First-principles data

r2SCAN+rVV10 gives CaMgTe2 (R-3m) a calculated energy band gap of 2.16 eV. r2SCAN meta-GGA predicts that Ba6ZnSnO2 (Amm2) has a calculated energy band gap of 0.00 eV.